Calculated properties

Compound & Space group & System & Functional & Work function [eV] \\
\hline
ScCd3 & - & (0001) film, about 7 Å thick & GGA-PBE & 3.99 \\
IrTaSi & Pnma & (010) surface plane, 5.7 Å thick film & GGA-PBEsol & 4.80 \\